Calculated properties

* RhPd in R-3m, No. 166: r2SCAN meta-GGA magnetic moment 0.00 μB per atom
* chalcopyrite zinc silicon diphosphide: HSE06+D3 magnetic moment 0.00 μB per atom
* HfGe2O6 in P42/mnm, No. 136: r2SCAN+rVV10 magnetic moment 0.00 μB per atom
* 6H-perovskite Ba3ZrIr2O9: r2SCAN meta-GGA magnetic moment 0.00 μB per atom